W deposition on an W(110) substrate by thermal ALD with sequential exposures to WOF₄ and then Al(CH₃)₃, doses: 10 Pa for 2 s then 100 Pa for 10 s, with 5 s purges by a mean-field microkinetic model on optB88-vdW//rev-vdW-DF2 (worse than guessing on published processes) (remark: this model missed its lab check; saturation is unsure, as dense layers rebuild the surface; no growth of W, with solid C favoured; that may be false, as this functional puts deposition too far uphill) => net W deposition per ALD cycle at 100 °C 0.00 atoms/nm², net W deposition per ALD cycle at 300 °C 0.00 atoms/nm², net W deposition per ALD cycle at 400 °C 0.00 atoms/nm²